DFT results

[r2SCAN] Zn(NH2)F [Pmm2]: density = 3.54 g/cm^3, formation energy ΔEcp relative to the most competing phases = 30 meV/atom, cohesive energy = 3.39 eV atom⁻¹
[r²SCAN+U] TlCa7YCu7F32 [P2]: density = 4.12 g/cm^3, formation energy ΔEcp relative to the most competing phases = 46 meV/atom